Simulation summary

With DFT-PBEsol, we obtain for ZnHg2SeTe2 (Cm) a volume of 30.3 Å³/atom.
With optPBE-vdW, we obtain for Cu2Ru3TaTi4 (R3m) (remark: doubtful: it includes the strain energy of another functional's geometry) a formation energy of -0.39 eV/atom.
With DFT-PBEsol, we obtain for SnCo2Mn4Si (P-4m2) (remark: doubtful) a density of states within about 0.4 eV of the Fermi level of 0.814 states/eV per atom and a largest spin moment on one atom of 3.005 μB.
With DFT-PBEsol, we obtain for the (001) facet of lacunar spinel GaV4Se8 (F-43m) (film thickness 10.0 Å) a work function of 5.06 eV.